GeSSe in P3m1; PET-OMAD-S+D3(BJ) (machine-learned potential) (remark: without LO-TO splitting); highest Γ-point phonon frequency: 356 cm⁻¹
CaCuSe<sub>2</sub> in P4/mmm; PBEsol; θ<sub>D</sub> from the mean sound velocity: 220.5 K
Sr<sub>2</sub>SnTiO<sub>6</sub> in P4/mmm, starting from the P4mm structure; SevenNet-0 (machine-learned potential); energy relative to the P4/mmm phase: 0.00 meV atom⁻¹
HfGe<sub>2</sub>SiO<sub>8</sub> in C2/m; HSE06; calculated min. direct gap: 4.366 eV
WReS<sub>4</sub> in P-6m2, external pressure of 6 GPa; r²SCAN+rVV10; cell volume per atom: 16 Å³/atom
PtNi<sub>3</sub>Al<sub>4</sub> in P4/mmm; LDA; N(E) within ~0.2 eV of E<sub>F</sub>: 0.407 states/eV per atom
Cr<sub>2</sub>Ti<sub>4</sub>O<sub>11</sub> in C2/m; PBE+U; cell volume per atom: 12 Å³/atom
Co<sub>2</sub>NiSi<sub>3</sub> in P-3m1; TPSS (remark: doubtful: it includes the strain energy of another functional's geometry); formation enthalpy: -0.5 eV per atom